First-principles data

[PBEsol ΔSCF on HSE06 geometries] nitrided SiO2 on the (0001) and (000-1) faces of 4H-SiC, Si atom (bonded to 4 C at 1.85 to 1.91 Å; 3.6 Å from the defect's centre; 5.7 Å into the 4H-SiC from the interface at the Si face (0001) of 4H-SiC) at interstitial H (charge -1; 7.1 Å into the 4H-SiC from the interface at the C face (000-1) of 4H-SiC) in a stack (remark: atoms' shifts narrowly missed their lab check; one small model of the interface; the frozen core made Si's shifts 12% too large in test molecules): core-level Si 2p binding-energy shift (relative to the same atom without the defect) = -0.37 eV, initial-state part of the Si 2p shift (relative to the same atom without the defect) = -0.37 eV, final-state (screening) part of the Si 2p shift (relative to the same atom without the defect) = 0.00 eV
[PBEsol ΔSCF on r2SCAN geometries] 4H-SiC, Si_C, 4H polytype, charge 0, on the C site with 4 Si at 1.89 Å, atom: Si with 4 C at 1.90 Å, 3.2 Å from the defect (remark: such values missed their lab check; the frozen core may make Si's shifts 10 to 20% too large): core-level Si 2p binding-energy shift (relative to the same site in the perfect crystal) = 0.12 eV, core-level Si 2p binding-energy shift (relative to the mean over Si's sites in the perfect crystal) = 0.10 eV
[r2SCAN ΔSCF on HSE06 geometries] (110)Si/SiO2 structure, Si atom (bonded to 3 Si at 2.35 to 2.41 Å; 3.5 Å from the defect's centre; 8.4 Å into the Si from the interface) at a Si vacancy (charge -2; 6.7 Å into the Si from the interface) in a stack (remark: atoms' shifts narrowly missed their lab check; one small model of the interface; the frozen core made Si's shifts 12% too large in test molecules): core-level Si 2p binding-energy shift (relative to the mean line inside the Si without the defect) = -0.99 eV
[r2SCAN ΔSCF] Si, nearest-neighbor N_Si–B_Si pair, charge 0, atom: Si with 1 N at 1.84 Å and 3 Si at 2.37 to 2.43 Å, 1.8 Å from the defect (remark: such values missed their lab check; one k-point can split like atoms by about 0.3 eV; the frozen core may make Si's shifts 10 to 20% too large): core-level Si 2p binding-energy shift (relative to the perfect crystal) = 0.96 eV, initial-state part of the Si 2p shift (relative to the perfect crystal) = 0.88 eV, final-state (screening) part of the Si 2p shift (relative to the perfect crystal) = 0.08 eV
[PBEsol ΔSCF on HSE06 geometries] (001)Si/Si4O5N2 structure, Si atom (bonded to 1 O at 1.65 Å and 3 Si at 2.34 to 2.38 Å; 5.0 Å from the defect's centre; 2.3 Å into the Si from the interface) at interstitial H (charge 0; spin moment 1 μB; 0.4 Å into the Si from the interface) in a stack (remark: atoms' shifts narrowly missed their lab check; one small model of the interface; the mean of any spin-split line; the frozen core made Si's shifts 12% too large in test molecules): core-level Si 2p binding-energy shift (relative to the mean line inside the Si without the defect) = 0.45 eV
[r2SCAN ΔSCF on HSE06 geometries] HfO2 on Si(001) with an interfacial SiO2 layer, Si atom (bonded to 1 H at 1.49 Å and 3 Si at 2.37 to 2.43 Å; 0.5 Å into the Si from the Si/SiO2 interface at the channel's upper face) in a stack (remark: atoms' shifts narrowly missed their lab check; one small model of the interface; the frozen core made Si's shifts 12% too large in test molecules): core-level Si 2p binding-energy shift (relative to the mean line inside the Si) = 0.26 eV
[HSE06 ΔSCF] SiO2/Si3N4 (model 2), Si atom (bonded to 4 N at 1.71 to 1.78 Å; 5.1 Å into the amorphous Si3N4 from the interface) in a stack (remark: atoms' shifts narrowly missed their lab check; one small model of the interface; the frozen core made Si's shifts 12% too large in test molecules): core-level Si 2p binding-energy shift (relative to the mean line inside the amorphous Si3N4) = -0.03 eV
[r2SCAN ΔSCF on HSE06 geometries] Si0.75Ge0.25(001)/SiO2 heterostructure with the Si0.75Ge0.25 epitaxially strained to Si, Si atom (bonded to 2 Si at 2.34 to 2.35 Å and 1 Ge at 2.39 Å; 0.0 Å from the defect's centre; 0.7 Å into the Si0.75Ge0.25 from the interface) at a Si dangling bond (backed by two Si and one Ge, a model of the Pb1 centre) (charge -1; 0.7 Å into the Si0.75Ge0.25 from the interface) in a stack (remark: atoms' shifts narrowly missed their lab check; one small model of the interface; the alloy is an ordered stand-in; the frozen core made Si's shifts 12% too large in test molecules): core-level Si 2p binding-energy shift (relative to the mean line inside the Si0.75Ge0.25 without the defect) = -1.58 eV
[r2SCAN ΔSCF] quartz (SiO2) (P3221, trigonal), Si_i, charge +2, atom: Si with 2 O at 1.62 to 1.99 Å, part of the defect (remark: such values missed their lab check; the frozen core may make Si's shifts 10 to 20% too large): core-level Si 2p binding-energy shift (relative to the perfect crystal) = 0.99 eV, initial-state part of the Si 2p shift (relative to the perfect crystal) = 1.23 eV, final-state (screening) part of the Si 2p shift (relative to the perfect crystal) = -0.24 eV
[PBEsol ΔSCF on HSE06 geometries] m-HfO2(001)/a-SiO2 heterostructure, Si atom (bonded to 4 O at 1.60 to 1.65 Å; 6.7 Å into the amorphous SiO2 from the interface) in a stack (remark: atoms' shifts narrowly missed their lab check; one small model of the interface; the frozen core made Si's shifts 12% too large in test molecules): core-level Si 2p binding-energy shift (relative to the mean line inside the amorphous SiO2) = 0.05 eV, initial-state part of the Si 2p shift (relative to the mean line inside the amorphous SiO2) = 0.03 eV, final-state (screening) part of the Si 2p shift (relative to the mean line inside the amorphous SiO2) = 0.02 eV
[r2SCAN ΔSCF on HSE06 geometries] SiO2 on Si0.5Ge0.5(001) strained to Si, Si atom (bonded to 4 O at 1.60 to 1.65 Å; 4.8 Å from the defect's centre; 3.0 Å into the amorphous SiO2 from the interface) at interstitial H (charge +1; 4.8 Å into the amorphous SiO2 from the interface) in a stack (remark: atoms' shifts narrowly missed their lab check; one small model of the interface; the alloy is an ordered stand-in; the frozen core made Si's shifts 12% too large in test molecules; includes this model's interface dipole): core-level Si 2p binding-energy shift (relative to the mean line inside the Si0.5Ge0.5 without the defect) = 4.63 eV
[r2SCAN ΔSCF] beta-Si3N4 (P63/m), O on N's site next to Si on N's site, charge 0, on the N site with 3 Si at 1.73 to 1.74 Å, atom: Si with 4 Si at 2.15 to 2.75 Å, 1 N at 2.77 Å and 1 O at 2.78 Å, part of the defect (remark: such values missed their lab check; the frozen core may make Si's shifts 10 to 20% too large): core-level Si 2p binding-energy shift (relative to the perfect crystal) = -4.46 eV, initial-state part of the Si 2p shift (relative to the perfect crystal) = -3.69 eV, final-state (screening) part of the Si 2p shift (relative to the perfect crystal) = -0.77 eV